Computed values

RbO (Immm), (100) surface, 10.4 Å film; HSE06@PBE; E_vac − E_VBM: 3.4 eV
tungsten sulfoselenide (C2/m), two-dimensional (2D) nanosheet, 3 layers; LDA; E_vac − E_VBM: 5.2 eV